{"compound": "Pd6Cu2Ge", "space_group": "C2/m", "system": "As incorporated on the Ge sublattice, 1 in 4", "method": "DFT-r2SCAN", "length of lattice vector a [Å]": 8.276, "unit-cell edge length b [Å]": 3.987, "cell length c [Å]": 7.913, "average nearest-neighbor distance at the 12-coordinate dopant site [Å]": 2.732, "ΔV_atom/V_atom [%]": 0.302}
{"compound": "chalcopyrite ZnSnP2", "space_group": "I-42d", "system": "V substituting for Sn, 1 in 8", "method": "DFT-r2SCAN", "length of lattice vector a [Å]": 5.628, "cell length c [Å]": 11.24, "average nearest-neighbor distance at the 4-coordinate dopant site [Å]": 2.339, "ΔV_atom/V_atom [%]": -1.467}
{"compound": "La2CoCuO6", "space_group": "R-3", "method": "DFT-r2SCAN", "remark": "doubtful", "length of lattice vector a [Å]": 5.529, "cell length c [Å]": 13.13, "crystal density [g/cm³]": 7.110, "average nearest-neighbor distance [Å]": 2.048, "separation of the closest pair of atoms [Å]": 1.944}
{"compound": "TiZnGa", "space_group": "P63/mmc", "system": "Cd substituting for Zn, 16.7% Cd", "method": "DFT-r2SCAN", "length of lattice vector a [Å]": 4.252, "cell length c [Å]": 5.934, "average nearest-neighbor distance at the 3-coordinate dopant site [Å]": 2.532, "ΔV_atom/V_atom [%]": 2.764}